We ran rev-vdW-DF2 on r²SCAN+rVV10 geometries on single Ti atom on freestanding 1H-MoSe<sub>2</sub> monolayer with an Se divacancy formed by removing the top and bottom Se atoms of one column (remark: the same calculation in r2SCAN+rVV10 missed its lab check) and found that its E<sub>bind</sub> at the most favourable binding site, free-atom reference, positive when bound is 5.13 eV, its transition-state energy relative to the isolated atom, for passage through the sheet is -2.96 eV, its lowest-energy-site energy with respect to an adatom on the pristine monolayer is -2.96 eV and its relative energy of the pass-through transition state (zero: adatom on pristine sheet) is -0.79 eV.
We ran ωB97M-V//PBE0-D3(BJ) in PySCF on the gas-phase reaction SiHMe(OEt)2 → SiH2Me(OEt) + MeCHO (remark: not checked against measurements) and found that its one-step enthalpic barrier at 298 K is 277.4 kJ mol⁻¹.